According to r2SCAN, the Os-Al compound OsAl$_{3}$ [P4$_{2}$/mnm] has an E$_{f}$ of -0.5 eV per atom.

According to r2SCAN, Co4Zn [P3m1] has an E$_{f}$ of 0.0 eV per atom.

At the r2SCAN level, pseudobrookite TiGa$_{2}$O$_{5}$ shows an E$_{f}$ of -2.5 eV per atom.

At the r2SCAN level, Cd$_{2}$PCl$_{2}$ [P2$_{1}$/c] shows an E$_{f}$ of -0.9 eV per atom.

According to r2SCAN+rVV10, the sodium strontium rhodium silicide NaSrRhSi [P4/nmm] has an E$_{f}$ of -0.6 eV per atom.

According to r2SCAN, the La-Ru-Cu-Sn compound LaRuCuSn$_{2}$ [P4/nmm] has an E$_{f}$ of -0.4 eV per atom.

According to PBE, the nickel zirconium antimonide Ni$_{2}$ZrSb [Fm$\bar{3}$m] has an E$_{f}$ of -0.4 eV per atom.

At the r2SCAN level, the cesium sodium barium oxide CsNa$_{3}$BaO$_{3}$ [Imm2] shows an E$_{f}$ of -1.5 eV per atom.